{"compound": "BaCdOTe", "space_group": "P63mc", "method": "DFT (PBEsol)", "bulk modulus [GPa]": 44}
{"compound": "Ta3Nb", "space_group": "Fm-3m", "method": "DFT (PBEsol)", "bulk modulus [GPa]": 202}
{"compound": "Pd2PtZn", "space_group": "P4/mmm", "method": "DFT (PBEsol)", "bulk modulus [GPa]": 204}
{"compound": "Sn2Pt5Pd", "space_group": "I4/mmm", "method": "DFT (PBEsol)", "bulk modulus [GPa]": 223}
{"compound": "Al2Mo3Ta3C4", "space_group": "P-3m1", "method": "PET-OMat-S (machine-learned potential)", "bulk modulus [GPa]": 207}
{"compound": "AlZnAgTi", "space_group": "F-43m", "method": "SevenNet-l3i5 (machine-learned potential)", "bulk modulus [GPa]": 100}
{"compound": "Ru5Nb", "space_group": "Cmmm", "method": "DFT (PBEsol)", "bulk modulus [GPa]": 303}
{"compound": "PbTa5", "space_group": "Cmmm", "method": "hybrid DFT (HSE06)", "bulk modulus [GPa]": 192}
{"compound": "V6IrAu", "space_group": "Pm-3", "method": "MACE-MPA-0 (machine-learned potential)", "bulk modulus [GPa]": 188}
{"compound": "LaAgCuZn3", "space_group": "P-6m2", "method": "DFT (PBEsol)", "bulk modulus [GPa]": 93}
{"compound": "Y2CuAu", "space_group": "Fm-3m", "method": "DFT (r2SCAN)", "bulk modulus [GPa]": 86}
{"compound": "BaLiSb", "space_group": "P-6m2", "method": "PET-MAD-S 1.6 (machine-learned potential)", "bulk modulus [GPa]": 30}
{"compound": "Lu3YO8", "space_group": "Cm", "method": "DFT (PBEsol)", "bulk modulus [GPa]": 167}
{"compound": "Pd3CuAg2O6", "space_group": "P2/m", "method": "hybrid DFT (HSE06)", "bulk modulus [GPa]": 146}
{"compound": "W4Cu", "space_group": "I4/mmm", "method": "MACE-MPA-0 (machine-learned potential)", "bulk modulus [GPa]": 265}
{"compound": "ScMgAu2", "space_group": "P4/mmm", "method": "DFT (PBEsol)", "bulk modulus [GPa]": 97}